Calculated properties

Task: estimate the r2SCAN-L result for Mg3NiPd2Ga3 (P-62m) (remark: doubtful: the cell and its end members may not have kept one structure).
Answer: enthalpy of mixing ΔH_mix from the P-62m end members MgPdGa and MgNiGa -20.10 meV per atom

Q: What does hybrid DFT (HSE06) give for Mg3Ni2PdGa3 (P-6) (remark: doubtful: it includes the strain energy of another functional's geometry)?
A: The enthalpy of mixing ΔH_mix from the P-62m end members MgPdGa and MgNiGa is -8.199 meV per atom.